Simulation summary

2H-MoSe2, Fe on the Mo site; r²SCAN+rVV10; distance from the Fe atom to its nearest neighbour, Se (charge +1) 2.40 Å; displacement of the Fe atom from the lattice site (charge +1) 0.13 Å; distance from the Fe atom to its nearest neighbour, Se (charge -1) 2.39 Å; displacement of the Fe atom from the lattice site (charge -1) 0.14 Å
ZnMgSe2 [P-4m2], Fe on the Mg site, alloy with an ordered atomic arrangement; DFT-HSE06; distance from the Fe atom to its nearest neighbour, Se (charge 0) 2.49 Å; displacement of the Fe atom from the lattice site (charge 0) 0.01 Å